bare TiN(100) surface, reaction MoCl5 → MoCl4* + Cl* at a full inhibitor layer of 2,2,6,6-tetramethyl-3,5-heptanedione (enol) (bound by Hthd → C11H19O2* + ½ H2; 1.7 per nm²), less one molecule per cell,, in-plane cell area 1.78 nm² by rev-vdW-DF2//r2SCAN+rVV10 (remark: not checked against measurements; its electronic state is in doubt) → transition-state energy (relative to the separated reactants) -4.97 eV, activation barrier (from the adsorbed state) 0.84 eV, shift of the transition-state energy by the inhibitor (inhibited less uninhibited surface, each at its best site) -0.14 eV, reaction energy (from the separated reactants to the adsorbed products) -5.78 eV